First-principles data

the gas-phase oxidative addition RhCp + PH3 → RhH(PH2)Cp | ωB97X-D3(BJ) | d(P–H) of the broken bond in the product: 2.32 Å | MBO of the broken P–H bond in the product: 0.11 | r(Rh–P) for the bond formed in the product: 2.11 Å | Mayer bond order of the product's new rhodium–phosphorus bond: 1.40 | r(Rh–H) for the bond formed in the product: 1.56 Å | Mayer bond order of the product's new rhodium–hydrogen bond: 0.81